First-principles data

Crystal, Space group, System, Functional, Remark, Result
CaPd7, Fm-3m, "Co substituting for Pd (next to 12 Pd), 1 in 28", DFT (PBEsol), doubtful, spin polarisation near the Fermi level -14.81 %; net spin moment of the cell 5.789 μB
W₄SiSe₇, "Cm, no. 8", far pair, r2SCAN+rVV10, "doubtful: the moment doesn't fit the electron count, so bands are partly filled on this k-mesh", calculated gap between filled and empty levels 0.000 eV
Ti4O7, P-1, -, HISS, -, largest spin moment on one atom 0.711 μB
Rh₃Ca₂As, "R-3m, no. 166", -, r2SCAN+D3(BJ)-ATM, -, density of states within about 0.4 eV of the Fermi level 0.495 states/eV per atom
Ni₆Sc₂Si, "C2/m, no. 12", -, r2SCAN+rVV10, -, energy of formation -0.53 eV/atom
ordered Hf₀.₅Zr₀.₅TaGe, "I4mm, no. 107", "vanadium on the Ta site, 1 in 10", HSE06 hybrid DFT, -, substitution energy -0.28 eV
Au₃Na₂KAsP, "R3m, no. 160", -, HSE06 hybrid DFT, -, energy of formation -0.48 eV/atom
ordered Sc₂Te₁.₅Se₁.₅, "C2, no. 5", -, SevenNet-l3i5+D3(BJ) (machine-learned potential), -, bulk modulus 59 GPa